Computed values

Crystal & Symmetry & System & Functional & Remark & Result \\
\hline
CdZn4Se4S & Imm2 & Al on Zn's site, site 4d at 0 0.4 0.02 & r²SCAN with HSE06 band edges & - & transition level above valence band (+1/0) 2.28 eV; transition level below conduction band (+1/0) 0.02 eV \\
C17H9Cl2NO3Pb & P-1 & (100) surface, ending in Cl over H & r²SCAN+rVV10 & - & tensile surface stress averaged over directions -0.1 N/m \\
GaAl$_{3}$Sb$_{4}$ & P-43m & - & r²SCAN+rVV10 with HSE06 band edges & - & p type limit above valence band -0.56 eV; n type limit below conduction band -0.42 eV \\
PbUO4 & Pbcm & interstitial H & r²SCAN with HSE06 band edges & - & unpaired electrons (charge +1) 0.00; unpaired electrons (charge 0) 1 \\
monoclinic Cu$_{6}$Sn$_{5}$ & - & isolated Se solute atom & r²SCAN & it replaces Sn; with a chemical potential of 0.0 eV for the replaced atom & heat of solution from its element 0.01 eV \\
Bi$_{10}$O$_{12}$(SeO$_{4}$)$_{3}$ & C2 & Bi vacancy (V$_{\mathrm{Bi}}$), Wyck. 4c, x/a = 0.24, y/b = 0.5, z/c = 0.82 & r²SCAN with HSE06 band edges & - & zero phonon line (electron capture at charge +1) 2.18 eV; relaxation energy (electron capture at charge +1) 1.43 eV; mean phonon energy (electron capture at charge +1) 83 meV; classical barrier to nonradiative capture (electron capture at charge +1) 0.10 eV \\
(pentafluorophenyl)silver(I) & Cmcm & H at an interstitial site (H$_{\mathrm{i}}$) & DD-RSH-CAM & - & transition level above valence band (+1/0) 0.72 eV; transition level below conduction band (+1/0) 5.12 eV; transition level above valence band (0/-1) 3.91 eV; transition level below conduction band (0/-1) 1.93 eV \\
K$_{2}$NaMoF$_{6}$ (100) surface & Fm-3m & half a plane of K$_{2}$F$_{2}$ termination above NaMoF$_{4}$, from the bulk band edges & HSE06 & - & ionization energy 4.05 eV \\